Calculated properties

DFT-HSE06 run on Al2AsSe4 in No. 126 finished: calculated VBM–CBM gap = 2.41 eV